Simulation summary

Q: What does HSEsol give for Rb2Al2Se3S (C2/c)?
A: The ΔE_f is -1.33 eV/atom.

Q: What does r2SCAN+rVV10 give for BaSrI4 (P21/m)?
A: The ΔE_f is -2.01 eV/atom.

Task: estimate the r2SCAN meta-GGA result for CoTl8O (P4/nmm).
Answer: ΔE_f -0.14 eV/atom

Task: estimate the r2SCAN meta-GGA result for Li2ThPb (Fm-3m).
Answer: ΔE_f -0.14 eV/atom

Q: What does r2SCAN meta-GGA give for KFeNiAs2 (Pmma)?
A: The ΔE_f is -0.42 eV/atom.

Q: What does r2SCAN meta-GGA give for Ag2HgSiS4 (I-42m)?
A: The ΔE_f is -0.41 eV/atom.

Task: estimate the r2SCAN meta-GGA result for WRe2Al (Fm-3m).
Answer: ΔE_f -0.18 eV/atom

Task: estimate the r2SCAN+U result for LiNiRuO4 (C2).
Answer: ΔE_f -1.46 eV/atom